o-hafnium dioxide (space group No. 29), interstitial hydrogen atom neighboring a nitrogen dopant on an oxygen site, charge +1, spin 1/2, on the O site with 3 Hf at a mean 2.10 Å, about C1 symmetry, nucleus: Hf with 6 O at 2.02 to 2.21 Å and 1 N at 2.49 Å, 2.49 Å from the atom with the most spin | PBEsol on HSE06 geometries (remark: this charge is never the stable one; the electron may be partly the host's own; the isotropic part lacks core polarization) | A$_{iso}$(¹⁷⁷Hf) 9.75 MHz | ¹⁷⁷Hf anisotropic hyperfine parameter b (A∥ = a + 2b) 6.66 MHz
hafnium zirconate (space group No. 7), interstitial hydrogen atom neighboring a lanthanum dopant on a zirconium site, polar orthorhombic phase, Hf and Zr in alternate (001) planes, charge +1, spin 1/2, about C1 symmetry, nucleus: Hf with 7 O at 2.01 to 2.28 Å, 4.01 Å from the atom with the most spin | r²SCAN on HSE06 geometries (remark: a lower, rearranged state exists; the isotropic part lacks core polarization) | A$_{iso}$(¹⁷⁷Hf) 13.6 MHz | ¹⁷⁷Hf anisotropic hyperfine parameter b (A∥ = a + 2b) 5.01 MHz